alpha-quartz silica in P3$_2$21, $\mathrm{O_{i}}$, charge +1, C1 symmetry, atom: the defect's O, with 1 O and 1 Si as neighbours; HSE06 at r2SCAN's lattice; highest single-atom vibrational wavenumber with all other atoms frozen 990 cm-1
diamond cubic silicon, $\mathrm{Al_{Si}}$-$\mathrm{Co_{i}}$, charge 0, C3v symmetry, atom: the defect's Al, with 4 Si and 1 Co as neighbours; HSE06 at r2SCAN's lattice (remark: further local modes may be missing); single-atom vibrational wavenumber along the stiffest direction in a 64-site cell with all other atoms frozen 425 cm-1
4H-silicon carbide, $\mathrm{F_{C}}$-$\mathrm{P_{C}}$, 4H polytype, charge +1, C1 symmetry, atom: the defect's F, with 1 Si as neighbours; HSE06 at r2SCAN's lattice; highest single-atom vibrational wavenumber with all other atoms frozen 602 cm-1
beta-silicon nitride, $\mathrm{V_{Si}}$-$\mathrm{O_{i}}$, charge -3, Cs symmetry, atom: the defect's O, with 1 N as neighbours; r²SCAN (remark: the defect has a further local mode, which wasn't calculated); highest single-atom vibrational wavenumber with all other atoms frozen 799 cm-1; ν̃_E (intermediate-stiffness axis, all other atoms fixed) 288 cm-1; single-atom vibrational frequency in the softest direction with all other atoms frozen 183 cm-1
HfO2 in Pca21, F on O's site next to interstitial H, charge 0, at a 3-fold site of O, C1 symmetry, atom: the defect's F, with 1 H, 4 Hf and 5 O as neighbours; r²SCAN; highest single-atom vibrational wavenumber with all other atoms frozen 467 cm-1; ν̃_E (intermediate-stiffness axis, all other atoms fixed) 321 cm-1; single-atom vibrational frequency in the softest direction with all other atoms frozen 286 cm-1